ZrTiTe6 [Pm] was studied in HSE06, where its calculated energy band gap equals 0.00 eV. Within r²SCAN, ordered Sn₀.₂₅Ge₀.₇₅ [Imm2] is found to have a calculated energy band gap of 0.00 eV. bromosilane [Cmc2₁] (at 1 GPa) was studied in evGW@r2SCAN, where its calculated energy band gap equals 8.41 eV. AgCu6Si [P-6m2] was studied in HSE06, where its calculated energy band gap equals 0.00 eV. Within DD-r2SCANH, ordered ZnS₀.₅Te₀.₅ [R3m] (+1.8% shear strain between [0001] and [1-100]) is found to have a calculated energy band gap of 1.56 eV. In the lab, unstrained ZnS0.5Te0.5 (alloy) shows a band gap of 2.36 eV. ordered Cd₀.₅Zn₀.₅S [P4̄m2] (+0.8% uniaxial strain along [001]) was studied in DSH, where its calculated energy band gap equals 2.95 eV. Within HSE03, ScNb₄Cu [P4/mmm] (on the lattice of ScZr4Cu) is found to have a calculated energy band gap of 0.00 eV. Within r²SCAN, MgZnGe2As4 [I-4] is found to have a calculated energy band gap of 0.78 eV. Nd₂Ni₂Ga [Immm] was studied in HSE06, where its calculated energy band gap equals 0.00 eV. aluminum vanadate [F4̄3m] was studied in LC-ωPBE, where its calculated energy band gap equals 10.62 eV. Be₂CdS₂Se [Cmc2₁] was studied in HSE06, where its calculated energy band gap equals 3.61 eV. Within r2SCAN+rVV10, Pb₂CdSnSe₄ [P2/m] is found to have a calculated energy band gap of 0.00 eV.